First-principles data

Q: What does r²SCAN+rVV10 give for the etch step (*Ge)GeCl3 → *GeCl + GeCl2(g) (GeCl2 leaving; once the site has reacted with 2 HCl) on Ge(111), with one H on each top Ge atom (1.25 nm² cell)?
A: The Ge-Cl distance at the transition state (a bond that the reaction forms) is 3.45 Å, the scissile Ge–Cl bond length in the transition structure is 2.33 angstrom and the TS bond distance of the Ge–Ge bond cleaved in the reaction is 3.90 angstrom.